At the r²SCAN level, Zr4IrCu3 (R-3m) shows a mean atoms-in-molecules (AIM) basin volume for Zr of 14.7 Å^3, a mean atoms-in-molecules (AIM) basin volume for Ir of 26.7 Å^3 and a mean atoms-in-molecules (AIM) basin volume for Cu of 18.0 Å^3.
At the r²SCAN level, LaMn2GeC (Cmcm) shows a lanthanum 5d occupation number per atom of 2.2, a lanthanum 4f occupation number per atom of 0.2, a normalized first moment of the occupied La 4f projected density of states about E_F of -1.66 eV, a manganese 3d occupation number per atom of 5.6, a normalized first moment of the occupied Mn 3d projected density of states about E_F of -2.68 eV and a germanium 4s occupation number per atom of 1.5.
At the r²SCAN+rVV10 level, Sc5Te8 (C2/m) shows an ω_p of 2.22 eV, an RMS Fermi velocity of 4.46 ×10⁵ m/s, an electrical resistivity times electron MFP of 47.2 ×10⁻¹⁶ Ω m², a lowest free-carrier plasma energy of 1.75 eV, a maximum Drude plasma frequency of 2.44 eV and a ρ_0λ along the best axis of 38.7 ×10⁻¹⁶ Ω m².
At the HSE06 level, ScNi4Sb (F-43m) shows a theoretical smallest valence-to-conduction band separation at the same k-point of 0.66 eV.
At the r²SCAN+rVV10 level, GdTa6Cl18 (R-3) shows a m_h* (ab plane) of 18 m_0 and an effective mass of holes in the c direction of 8.4 m_0.
According to r²SCAN+U, V4O3F9 (C2) has an electron effective mass at 3° from the a axis of 14 m_0 and an electron m* (∥ b) of 28 m_0.
According to r²SCAN, LaCu3Al2 (Cmmm) has a reflectivity at 450 nm of 57 %, a reflectivity at 550 nm of 55 %, a reflectivity at 633 nm of 55 % and a reflectivity at 650 nm of 56 %.
According to r²SCAN, Li3Cd2PtO6 (C2/m) has a mean atoms-in-molecules (AIM) basin volume for Li of 3.2 Å^3, a mean atoms-in-molecules (AIM) basin volume for Cd of 14.2 Å^3, a mean atoms-in-molecules (AIM) basin volume for Pt of 11.6 Å^3 and a mean atoms-in-molecules (AIM) basin volume for O of 13.6 Å^3.
According to r²SCAN, Mg3HfZr3 (P6_3/m) has an EFG V_zz (Mg) of -0.57 ×10²¹ V/m², an asymmetry parameter η of the Mg EFG tensor of 0.76, a magnitude of the Mg quadrupole coupling constant of 2.72 MHz, a highest Mg NQR frequency of 0.749 MHz, an EFG V_zz (Hf) of 6.54 ×10²¹ V/m² and an asymmetry parameter η of the Hf EFG tensor of 0.00.
At the r²SCAN+rVV10 level, beta-PdCl2 shows a distance to the convex hull of 5 meV atom⁻¹, a crystal binding energy relative to isolated atoms of 3.06 eV atom⁻¹ and a ρ of 4.30 g/cm³. Measurements on PdCl2 (phase not stated) find a cohesive energy of 2.83 eV per atom (heats of formation) and a density of 4 g/cm³ (291 K).
According to r²SCAN, Zr6Pt7Al16 (Fm-3m) has an electronic DOS at the Fermi energy of 0.33 per eV per atom.
According to r²SCAN, MgIr7 (Fm-3m) has a reflectivity at 450 nm of 74 %, a reflectivity at 550 nm of 75 %, a reflectivity at 633 nm of 75 % and a reflectivity at 650 nm of 75 %.